Te (Pm-3m, cubic), (001) slab, 9.5 Å film by OFR2 (remark: doubtful) -> N(E) within ~0.2 eV of EF 0.703 states/eV per atom
AlWN2 (P3m1, trigonal), (11-20) slab, 7.5 Å film by MS-PBEl -> work function φ 3.52 eV
AlAg2KF6 (R-3, rhombohedral), Pb_Al, 1 in 4 by GGA-PBEsol -> cell spin magnetic moment 1 Bohr magnetons, largest local magnetic moment (spin contribution) 0.142 Bohr magnetons
CmAs, (001) film, about 12 Å thick by GGA-PBEsol -> magnetic moment 3.49 μB/atom
Ni2Nb (I4/mmm, tetragonal), neutral V_Ni, 27-atom cell by HISS -> N(E) within ~0.4 eV of EF 0.352 states/eV per atom
CdSbO2Cl (P21/m), (010) surface, 10.0 Å film by DFT-LDA -> ionisation energy 6.04 eV
Sn2SiTe3S (Cm, monoclinic) by RPA@r2SCAN -> enthalpy of formation -0.21 eV per atom
SnGe4Se4Te (R3m), (11-20) surface, 8.0 Å film by PET-MAD-S 1.6 (machine-learned potential) -> surface energy per unit area 0.29 J/m2
Hf2Si (P-62m), (10-10) surface, 12.5 Å film by HSEsol -> work function φ 3.92 eV
GaPdNb6 (Pm-3, cubic) by HSE -> N(E) within ~0.4 eV of EF 1.044 states/eV per atom
Ti3Pd4 (I4/mmm), (001) surface, 10.2 Å film by r²SCAN -> surface energy per unit area 2.22 J/m2
AgCuIn2S4 (I-42m), (100) surface, 5.6 Å film by GGA-PBEsol -> electron affinity 4.82 eV
Al3ZnRu2 (P4/mmm, tetragonal), (110) slab, 8.8 Å film by DFT-LDA (remark: doubtful: it includes the strain energy of another functional's geometry) -> surface energy per unit area 1.91 J/m2
Hf2S3 (R-3, rhombohedral), neutral H_i, 30-atom cell, S-rich by mBEEF (remark: doubtful: it includes the strain energy of another functional's geometry) -> E_f 0.55 eV
ZnCo2Si (Fm-3m, cubic) by r2SCAN+rVV10 (remark: doubtful: the average over energy may be far from the value at the Fermi level itself, and can even change the other way) -> N(E) within ~0.2 eV of EF 0.595 states/eV per atom
Al3Cu3Pt4 (P3m1, trigonal) by PET-OMat-S (machine-learned potential) -> min. optical phonon freq. at Γ (imag. as negative) 38.01 cm^-1
Cu11Sb3 (Pm, monoclinic), Pd_Cu (site 6 of 6), 1 in 22 by r²SCAN (remark: doubtful) -> substitution energy E_sub -0.70 eV
TaBa2As3 (Cmcm, orthorhombic), neutral As_Ta, 24-atom cell, from the pure elements by HSE (remark: doubtful: it includes the strain energy of another functional's geometry) -> E_f 3.18 eV
akimotoite (MgSiO3), Nb_Si, 1 in 8 by mBEEF -> cell spin magnetic moment 0.999 Bohr magnetons, largest local magnetic moment (spin contribution) 0.762 Bohr magnetons
NaAg3ZrSeS3 (R3m) by GAM -> V/N 28.2 Å^3/atom
MnCoNi2 (I4/mmm), (100) surface, 6.9 Å film by DFT-LDA -> N(E) within ~0.2 eV of EF 1.558 states/eV per atom, spin polarization P close to the Fermi level -7.44 %, largest local magnetic moment (spin contribution) 3.655 Bohr magnetons
GaIn2Ag9 (P4/mmm, tetragonal), neutral V_Ag (site 4 of 4), 24-atom cell by r²SCAN (remark: doubtful) -> N(E) within ~0.4 eV of EF 0.332 states/eV per atom
ZnPt2Si2 (C2/m, monoclinic), (110) slab, 12.4 Å film by GGA-PBEsol -> avg. NN distance rNN 2.405 Å, film thickness (nucleus to nucleus) 11.40 Å, shortest interatomic contact 2.308 Å
TaTiVO6 (P42nm, tetragonal) by PBEsol+U -> largest local magnetic moment (spin contribution) 1.840 Bohr magnetons